Calculated properties

With DFT (PBEsol), we obtain for tetragonal AlNaSe2 [#122] a static dielectric constant of 8.5.
With DFT (PBEsol), we obtain for monoclinic NbTaLu2N4O2 [#6] a static dielectric constant of 26.3.
Calculations on ZrTiPd2Si2 [R3m] with DFT (PBEsol) (remark: doubtful) yield a static dielectric constant of 24.0.
Calculations on orthorhombic TiSiO4 [#47] ((001) biaxial strain, ε = -2%) with DFT (PBEsol) (remark: doubtful) yield a static dielectric constant of 94.4. Measurements on Ti0.5Si0.5O2 (alloy) find a static permittivity of 23 (sol-gel film calcined at 600 C, 0.5 kHz to 13 MHz, approximate).
With DFT (PBEsol), we obtain for alpha-GaF3 a static dielectric constant of 6.5.
Calculations on zincblende GaN [#216] (-2.4% uniaxial deformation along [110], cell otherwise fixed) with DFT (PBEsol) yield a static dielectric constant of 10.1. When unstrained GaN (zincblende, F-43m) is measured, the static permittivity is 9.4 (300 K).
With r2SCAN meta-GGA, we obtain for ScYSe3 [P21/m] a static dielectric constant of 15.7.
With DFT (PBEsol), we obtain for tetragonal B4P3As [#121] (-3% uniaxial deformation along [001], cell otherwise fixed) (remark: doubtful) a static dielectric constant of 9.8.